Computed values

Calculations on gaseous SiHFCl (name: chlorofluorosilyl radical) with ωB97M-V//ωB97X-D3(BJ) yield a root-mean-square radius of the orbital emptied on vertical ionisation of 1.6 angstrom.
With ωB97M-V//ωB97X-D3(BJ), we obtain for gaseous Y(SiH3)Cl2 (name: dichloro(silyl)yttrium) a root-mean-square radius of the orbital emptied on vertical ionisation of 1.7 angstrom.
With ωB97M-V//ωB97X-D3(BJ), we obtain for gaseous Mg(SiH3)Cl (name: chloro(silyl)magnesium) a root-mean-square radius of the orbital emptied on vertical ionisation of 1.9 angstrom.
With ωB97M-V//ωB97X-D3(BJ), we obtain for gaseous SiHMe(OEt) (name: ethoxohydrido(methyl)silicon) a root-mean-square radius of the orbital emptied on vertical ionisation of 1.7 angstrom.
With ωB97M-V//ωB97X-D3(BJ), we obtain for gaseous SiMe2(NEt2) (name: (diethylamido)dimethylsilicon) a root-mean-square radius of the orbital emptied on vertical ionisation of 1.9 angstrom.
With ωB97M-V//ωB97X-D3(BJ), we obtain for gaseous GeH(CF3) (name: hydrido(trifluoromethyl)germanium) a root-mean-square radius of the orbital emptied on vertical ionisation of 1.8 angstrom.
Calculations on gaseous SnMe(SiH3) (name: methyl(silyl)tin) with ωB97M-V//ωB97X-D3(BJ) yield a root-mean-square radius of the orbital emptied on vertical ionisation of 2.1 angstrom.
With ωB97M-V//ωB97X-D3(BJ), we obtain for gaseous Zr(SiCl3)Cl3 (name: trichloro(trichlorosilyl)zirconium) a root-mean-square radius of the orbital emptied on vertical ionisation of 2.1 angstrom.